DFT results

## trigonal HgZn$_2$STe$_2$ (P3m1), indium on the zinc site (InZn) (next to 4 Te), on 1 of 8 sublattice sites
r2SCAN meta-GGA results
lattice constant a: 4.288 Å
lattice constant c: 10.75 Å
mean distance from the doped site to its 4 nearest neighbours: 2.811 Å
change in volume per atom: 3.118 %

## orthorhombic SrNbNO$_2$ (Ima2), germanium on the nitrogen site (GeN), on 1 of 6 sublattice sites
r2SCAN+D3(BJ) results
calculated widest gap near the Fermi level: 0.507 eV
calculated gap between filled and empty levels: 0.000 eV
expt.: undoped SrNbNO2 (phase not stated): band gap 1.8 eV